We ran DFT-PBEsol on a (010) slab of SrLaAgSe<sub>3</sub> [P2<sub>1</sub>/m] (slab thickness = 8.5 Å) and found that its mean distance to the nearest neighbour is 2.760 Å, its distance between the film's outermost nuclei is 7.295 Å and its shortest distance between two atoms is 2.572 Å.
When a film, in (001) orientation, of Co<sub>2</sub>Pt (thickness ~11 Å, Fe replacing the outermost Co atoms) is calculated with DFT-PBEsol, the mean distance to the nearest neighbour is 2.503 Å, the height between the outermost atoms is 9.089 Å and the distance from a replaced site to the nearest atom of the rest of the film is 2.453 Å.
When a (100) slab of SrCuNiF<sub>6</sub> [C2] (slab thickness = 5.4 Å) is calculated with DFT-HSE06, the mean distance to the nearest neighbour is 1.949 Å, the distance between the film's outermost nuclei is 4.421 Å and the shortest distance between two atoms is 1.829 Å.
When the (110) surface of LiBa2RuO6 [Fm-3m] (11.3 Å film) is calculated with DFT-r2SCAN, the mean distance to the nearest neighbour is 2.059 Å, the distance between the film's outermost nuclei is 10.97 Å and the shortest distance between two atoms is 1.770 Å.
When a film, in (001) orientation, of Sr<sub>3</sub>Au<sub>2</sub>Ge<sub>2</sub> (thickness t ≈ 14 Å (ordered-cell indices), Ba substitution at the outermost Sr sites) is calculated with DFT-PBEsol, the mean distance to the nearest neighbour is 2.832 Å, the height between the outermost atoms is 13.05 Å and the distance from a replaced site to the nearest atom of the rest of the film is 3.259 Å.
When a (11-20) slab of HfTi<sub>2</sub>MoN<sub>4</sub> [P-3m1] (slab thickness = 5.9 Å) is calculated with DFT-r2SCAN, the mean distance to the nearest neighbour is 1.997 Å and the distance between the film's outermost nuclei is 4.743 Å.
We ran DFT-r2SCAN on a (100) slab of InGa<sub>4</sub>As<sub>2</sub>Sb<sub>3</sub> [I-4m2] (slab thickness = 4.3 Å) and found that its mean distance to the nearest neighbour is 2.514 Å, its distance between the film's outermost nuclei is 3.626 Å and its shortest distance between two atoms is 2.383 Å.
We ran DFT-PBEsol on a (001) film of MnO2 (about 10 Å thick, with Se for the outermost O) and found that its mean distance to the nearest neighbour is 1.918 Å, its height between the outermost atoms is 12.06 Å and its distance from a replaced site to the nearest atom of the rest of the film is 2.401 Å.